Calculated properties

According to DD-r²SCANH, wurtzite AlN [P63mc] (-2.4% biaxial strain in the (11-20) plane, other dimensions held) has a computed band-gap energy of 6.99 eV. In experiments on unstrained AlN (adamantine, P63mc), the band gap is 6.2 eV (300 K). According to WC+SOC, tetragonal HfFe<sub>4</sub>Si<sub>3</sub> [P4/mmm] ((001) plane strained biaxially by -2%) has a computed band-gap energy of 0.00 eV. At the HSE06 level, TlSe-type KInS2 [I4/mcm] shows a computed band-gap energy of 3.29 eV. At the GW (G0W0@HSE06) level, trigonal Ge<sub>2</sub>Bi<sub>2</sub>S<sub>5</sub> [P-3m1] shows a computed band-gap energy of 0.97 eV. At the GFN1-xTB (tight binding) level, rhombohedral AlB<sub>3</sub>As<sub>4</sub> [R3m] (P = 16 GPa) shows a computed band-gap energy of 0.00 eV. At the vdW-DF3-opt1 level, V3Ni2 [I4/mmm] shows a computed band-gap energy of 0.00 eV. At the HSE06 level, tetragonal Na<sub>3</sub>KO<sub>2</sub> [P-4m2] shows a computed band-gap energy of 3.18 eV. According to HSE06, BaPt4Mg [F-43m] has a computed band-gap energy of 0.00 eV.